Computed values

r²SCAN predicts that Al32O47 (P1, no. 1) has a volumetric mass density of 3.95 g/cc, a decomposition energy (negative if stable) of 25 meV per atom and a cohesive energy of 6.40 eV/atom.
r²SCAN gives NaCa3Zr4N8 (R-3m, no. 166) a modulus of rigidity (G) of 112 GPa and a Young modulus of 273 GPa.
r2SCAN+rVV10 gives CrGeS3 (R-3, no. 148) a volumetric mass density of 3.79 g/cc, a decomposition energy (negative if stable) of 30 meV per atom and a cohesive energy of 4.07 eV/atom.
r²SCAN gives BeSiP2 (Pna21, no. 33) a total magnetic moment per atom of 0.00 μB/atom.
r²SCAN gives Be3B2 (R-3c, no. 167) a volumetric mass density of 2.11 g/cc, a cohesive energy of 4.52 eV/atom and a DOS at E_F of 0.179 per eV per atom.
r²SCAN predicts that the (111) surface of Sr2Bi2ZnTi3O12 (C2) has a surface formation energy of 0.93 J m⁻².
HSE06 gives SrFe2O4 (P21, no. 4) a theoretical E_gap of 4.60 eV.
r²SCAN predicts that La3AlO5 (P4/mmm, no. 123) has a modulus of rigidity (G) of 85 GPa and a Young modulus of 216 GPa.